First-principles data

Task: estimate the r2SCAN result for monoclinic AlRb₂B₃O₇ (P2₁/c).
Answer: density 3.24 g/cm³, energy above competing phases 28 meV/atom and cohesive energy 6.01 eV/atom

Task: estimate the rev-vdW-DF2 result for rhombohedral Lu₂SiI₂ (R3̄m).
Answer: density 6.94 g/cm³, energy above competing phases -15 meV/atom and states at Fermi level 0.12 per eV per atom

Task: estimate the r2SCAN result for trigonal Pb₂K₂Si₂O₇ (P3̄m1).
Answer: density 5.19 g/cm³, energy above competing phases -52 meV/atom and cohesive energy 5.14 eV/atom

Q: What does r²SCAN+rVV10 give for AgBi6S9 (C2/m)?
A: The density is 6.81 g/cm³, the energy above competing phases is 49 meV/atom, the cohesive energy is 3.26 eV/atom and the states at Fermi level is 0.23 per eV per atom.

Q: What does r2SCAN give for LuGaSeS (R3m)?
A: The density is 5.88 g/cm³, the energy above competing phases is 187 meV/atom and the cohesive energy is 4.55 eV/atom.

Q: What does r2SCAN give for orthorhombic BiTlSiTe₄ (I222)?
A: The density is 5.96 g/cm³, the energy above competing phases is 78 meV/atom and the cohesive energy is 2.77 eV/atom.

Q: What does r2SCAN give for tetragonal NiCo₂Ti (P4/mmm)?
A: The density is 8.06 g/cm³, the energy above competing phases is 20 meV/atom, the cohesive energy is 4.97 eV/atom and the states at Fermi level is 0.53 per eV per atom.

Q: What does PBEsol give for tetragonal PdCaH₂ (P4/mmm)?
A: The density is 5.26 g/cm³ and the states at Fermi level is 0.27 per eV per atom.

Q: What does r2SCAN give for monoclinic calcium squarate (C2/m)?
A: The density is 2.12 g/cm³, the energy above competing phases is 353 meV/atom and the cohesive energy is 6.10 eV/atom.

Q: What does r²SCAN+D4 give for orthorhombic TaIBr₃ (Immm)?
A: The density is 5.70 g/cm³ and the energy above competing phases is 7 meV/atom.

Task: estimate the r2SCAN result for orthorhombic Ti₂PbCaO₆ (Pmm2).
Answer: density 5.62 g/cm³, energy above competing phases 19 meV/atom and cohesive energy 6.11 eV/atom

Task: estimate the r2SCAN result for defect chalcopyrite mercury thiogallate.
Answer: density 4.85 g/cm³, energy above competing phases -28 meV/atom and cohesive energy 3.24 eV/atom
In the lab, it shows a density of 5 g/cm³ (defect chalcopyrite).